{"formula": "Pt6Zn2N", "sg": "Fm-3m", "xc": "DFT-r2SCAN", "heat of formation [eV per atom]": 0.0}